Simulation summary

r2SCAN on r2SCAN+rVV10 geometries gives the reaction Si-O + H2O → Si-OH + H-O of one molecule with one Si-O bond in Na2Si2O5 in the amorphous state (one reaction site chosen for a low transition state: 1.57 Å bond, attacked Si 4-fold coordinated by O, leaving O linked to 1 Si and 3 Na, making angles of 92°, 100° and 147° with the bond) (remark: barely checked against measurements; a learned potential made the glass; other bonds change too; probably about 0.2 eV too low, to judge by coupled cluster on molecules; the search is unsure in glasses with a metal; includes the molecule's move from another atom, where it may react more easily; the attacked bond doesn't fully break) a barrier height from the molecule's lowest-energy configuration adjacent to the bond of 0.71 eV. harmonic transition-state theory on RPBE//rev-vdW-DF2 predicts that the reaction Mo((CH3)3CN)2(N(CH3)2)2* → Mo((CH3)3CN)2(CH3NCH2)(N(CH3)2)* + H* on Mo(110) precovered with 11.4 Si per nm² (simulation cell of 1.75 nm² in the surface plane) (remark: the barrier may be too high, as the path starts above the reactants' lowest state; may be too fast, as any rise to the separated fragments isn't counted) has a base-10 logarithm of the reactive sticking coefficient at 300 °C of -29.8. LAK on r2SCAN geometries gives an O atom (neighbours Ga at 1.85 Å (which has 4 O), Ga at 1.86 Å (3 O), In at 2.15 Å (5 O); 3.1 Å from the defect) at an O vacancy holding one H (charge 0; as H on metal; the missing O was bonded to 3 Ga; nearest metals Ga at 1.7 Å, Ga at 2.0 Å, Ga at 2.1 Å, Ga at 3.4 Å and Ga at 3.6 Å) in amorphous In-Ga-Zn oxide (In:Ga:Zn = 1:3:2) (remark: not checked against measurements; a learned potential made the glass; this form is never the stable one in HSE06) an oxygen-17 isotropic hyperfine coupling (HFC) of -68.0 MHz, a ¹⁷O hyperfine tensor eigenvalue closest to zero of -47.0 MHz, an intermediate-magnitude ¹⁷O A-tensor principal component of -47.0 MHz and a principal ¹⁷O hyperfine coupling constant of largest magnitude of -110 MHz. harmonic transition-state theory on r2SCAN+rVV10//rev-vdW-DF2 gives the bond scission of adsorbed Al(CH3)2ClI that gives Al(CH3)ClI* and CH3* on the Al-terminated (110) surface of Al3Ti (remark: the same calculation in rev-vdW-DF2 missed its lab check on barriers; further bonds break past the saddle) a log10(k1/s⁻¹), forward step, T = 200 °C of 1.1, a log10(k1/s⁻¹), forward step, T = 300 °C of 3.3, a log10(k1/s⁻¹), forward step, T = 400 °C of 4.8 and a log10 of the reverse rate constant in s⁻¹ at 300 °C, per site at unit coverages of -0.6. r2SCAN-D4/SMD//B3LYP-D4 gives hydrolytic Si–O bond scission of Si(OCH2CH3)3-OCH2CH3 by H3O⁺ in aqueous acid (plus 3 explicit H2O, etchant conc. 1 M, proceeding associatively) (remark: this method missed its lab check; probably too high, as the hydronium must stay beside the bond) a ΔGRC relative to isolated reactants (T = 25 °C) of 12.4 kJ/mol, a Gibbs free energy difference ΔG at 25 °C of transition state 1 (Si-O formation accompanied by H transfer) with respect to the sum of the isolated reactants of 81.1 kJ/mol, a ΔG of the adduct intermediate with respect to the separate reactants at 25 °C of 63.0 kJ/mol, a Gibbs free energy of TS2 (Si–O bond cleavage with H transfer) relative to the separated reactants at 25 °C of 76.3 kJ/mol and a relative free energy of the product complex (PC) at 25 °C, with the sum of the isolated reactants set to zero of 14.9 kJ/mol. harmonic transition-state theory on optB88-vdW//rev-vdW-DF2 predicts that the reaction Ti(CH3)2Cp2* → Ti(CH3)2(Cp)* + (Cp)* on Si-terminated C54-TiSi2(111) (remark: the same calculation in rev-vdW-DF2 missed its lab check on barriers; the surface itself rearranges; a much lower path may exist; DFT didn't follow the whole path) has a log10 of the reverse rate constant in s⁻¹ at 300 °C, per site at unit coverages of 3.4. LAK + Boltzmann transport with a constant relaxation time gives YNi4As2 in P42/mnm (r2SCAN-optimized geometry) (remark: the same calculation in r2SCAN missed its lab check on Hall coefficients for a constant mean free path; a component's sign depends on the scattering that is assumed) a low-field ordinary Hall constant at 295 K for a field applied along the a direction (positive if hole-like) of 1.58 ×10⁻¹⁰ m³/C, a weak-field ordinary Hall constant at 295 K for a c-axis field (positive if hole-like) of 8.19 ×10⁻¹⁰ m³/C and a direction-averaged ordinary low-field Hall coefficient RH at 295 K (negative for electrons) of 3.78 ×10⁻¹⁰ m³/C. B2GP-PLYP-D3(BJ)//ωB97X-D3(BJ) gives the gas-phase dissociative ionization e⁻ + In(OMe) → In + OCH3⁺ (rearranged) + 2 e⁻ (remark: not checked against measurements) a 0 K thermochemical limit for the reaction of 10.65 eV. PBE0-D3(BJ)/SMD//B3LYP-D4 predicts that the aqueous cleavage of the Si-O bond of Si(OH)3-OH by F⁻ with NH4⁺ (3 additional explicit water molecules, 1 M preassociated etchant, associative pathway) (remark: this method missed its lab check) has a Gibbs free energy barrier at 25 °C (largest rise from the reactants or any preceding minimum) of 56.9 kJ/mol and a decadic logarithm of the Eyring–Polanyi rate per bond in s⁻¹ at 25 °C with the pre-formed etchant complex at 1 mol dm⁻³ of 2.8. r2SCAN+rVV10//rev-vdW-DF2 gives the ligand dissociation step on Al-terminated gamma-TiAl(110) (Al(N(CH3)2)(CH3)2* → Al(CH3)2* + N(CH3)2*) (remark: the same calculation in rev-vdW-DF2 missed its lab check; the slab's lower magnetic state isn't used; further bonds break past the saddle) a barrier height from the adsorbed reactant to the transition state of 0.79 eV and a transition-state energy referenced to the vapor-phase reactant of -1.20 eV. HSE06 ΔSCF predicts that a C atom (bonded to 1 C at 1.53 Å and 3 Si at 1.92 to 2.03 Å; 0.8 Å from the defect's centre; 1.3 Å into the 4H-SiC from the interface at the Si face (0001) of 4H-SiC) at a regular C-C bond (charge +2; 1.2 Å into the 4H-SiC from the interface at the Si face (0001) of 4H-SiC) in a stack of SiO2 on the polar faces of 4H-SiC (model 4) (remark: atoms' shifts narrowly missed their lab check; one small model of the interface; a bond of the stack has broken) has a C 1s core-level shift relative to the mean binding energy inside defect-free 4H-SiC of 2.29 eV. r2SCAN-D4//ωB97X-D3(BJ) gives the gas-phase dissociative ionization e⁻ + GeMe(NMe2) → Ge(NMe2) + CH3⁺ + 2 e⁻ (remark: not checked against measurements) a 0 K thermochemical limit for the reaction of 12.65 eV. LAK on r2SCAN geometries predicts that a Zn atom (bonded to 4 O; 3.82 Å from the defect) (the lower in coupling of 2 such) at an O vacancy holding two H (charge 0; as two H on metals; the missing O was bonded to 2 In, 1 Ga and 1 Zn; nearest metals Ga at 1.7 Å, Zn at 2.0 Å, In at 2.2 Å, In at 2.6 Å and Zn at 3.3 Å) in amorphous InGaZnO4 quenched at 3 K/ps (remark: such values missed their lab check; a learned potential made the glass) has a ⁶⁷Zn quadrupolar coupling constant C_Q of -16.3 MHz. PBEsol + Boltzmann transport with a constant mean free path gives AgMo6Se8 in R-3 (r2SCAN structure) (remark: not checked against measurements) a transverse orbital magnetoresistance Δρ/ρ at Bλ = 100 T nm (averaged over three axes) of 1.6 %, a transverse orbital magnetoresistance Δρ/ρ at Bλ = 1000 T nm (averaged over three axes) of 46 %, a longitudinal orbital MR (three-axis average, field × mean free path = 100 T nm) of 1.1 % and a longitudinal orbital MR (three-axis average, field × mean free path = 1000 T nm) of 26 %. HSE06//r2SCAN+rVV10 predicts that hydroxylated monoclinic HfO2(001) with a bridging OH coverage of 7.6 per nm², in which 3.8 OH per nm² have been replaced by Br (lateral cell area of 1.05 nm²) has a vacuum potential energy step change from the unmodified surface, relative to the deep-slab potential of 1.08 eV. LAK on r2SCAN geometries gives an O atom (bonded to 3 In and 1 Zn; 3.86 Å from the defect) at interstitial H (charge -1; as H on metal; nearest metals In at 1.7 Å, In at 3.1 Å, In at 3.3 Å, Ga at 3.6 Å and Zn at 3.7 Å) in amorphous oxide with a metal composition of In:Ga:Zn = 3:1:2 (remark: such values missed their lab check; a learned potential made the glass; usually not the lowest form at this charge) a NQCC C_Q for ¹⁷O of -3.17 MHz.